DFT results

Formula	Space group	System	Method	Result
monoclinic KLiSnS2	C2/m, no. 12	at 2 gigapascals	DFT-HSE06	maximum first-shell K–neighbour separation r_max 3.515 Å; (V − V_0)/V_0 -10.79 %
orthorhombic K2PtS2	Immm, no. 71	(010) in-plane biaxial strain of +1%	DFT-r2SCAN	maximum first-shell K–neighbour separation r_max 4.116 Å; perpendicular strain ε_⊥ along the (010) normal -0.710 %
monoclinic CsKLi2ZrSe4	P2, no. 3	uniaxial strain ε = -1% along [100]	DFT-r2SCAN	maximum first-shell K–neighbour separation r_max 4.493 Å; average transverse strain 0.225 %
monoclinic ordered Rb0.5K0.5O	C2/c, no. 15	uniaxial strain ε = +0.75% along [001]	DFT-HSE06	maximum first-shell K–neighbour separation r_max 2.886 Å; average transverse strain -0.237 %
orthorhombic perovskite potassium niobate	-	(001) in-plane biaxial strain of -2.4%	DFT-r2SCAN	maximum first-shell K–neighbour separation r_max 3.099 Å; perpendicular strain ε_⊥ along the (001) normal 1.805 %
orthorhombic KNa2ZnH5	Immm, no. 71	(001) in-plane biaxial strain of -0.5%	DFT-r2SCAN	maximum first-shell K–neighbour separation r_max 2.875 Å; perpendicular strain ε_⊥ along the (001) normal 0.231 %
K2ThCu2S4	C2/m	+0.5% biaxial strain in the (100) plane	DFT-r2SCAN	maximum first-shell K–neighbour separation r_max 3.761 Å; perpendicular strain ε_⊥ along the (100) normal -0.260 %
monoclinic K4H2ClBr	P2/m, no. 10	at 4 gigapascals	DFT-r2SCAN	maximum first-shell K–neighbour separation r_max 3.063 Å; (V − V_0)/V_0 -17.01 %
orthorhombic K2Li4BiSb	Pmm2, no. 25	-	DFT-HSE06	maximum first-shell K–neighbour separation r_max 3.848 Å
monoclinic K2S2O5	P2_1/m, no. 11	(001) in-plane biaxial strain of -0.75%	DFT-HSE06	maximum first-shell K–neighbour separation r_max 3.022 Å; perpendicular strain ε_⊥ along the (001) normal 0.891 %
monoclinic K2CdSnS4	C2, no. 5	uniaxial strain ε = +0.8% along [010]	DFT-r2SCAN	maximum first-shell K–neighbour separation r_max 3.545 Å; average transverse strain -0.223 %